DFT results

Crystal	Symmetry	System	Method	Lowest optical phonon at the zone centre (negative if imaginary) [cm⁻¹]
GaS	-	sheet	GGA-PBEsol	75.04
LiZnF3	No. 62	-	SevenNet-0 (machine-learned potential)	-54.93